DFT results

## α-AlF3(11-20), reaction Al* + 3 F* + 2 HCl(g) → Al vacancy + AlFCl2(g) + 2 HF(g) at a top Al atom (originally bonded to 5 F), 1.39 nm² cell
r2SCAN+rVV10 results
remark: this method missed its lab check on which materials etch
overall energy of reaction per atom etched: 4.72 eV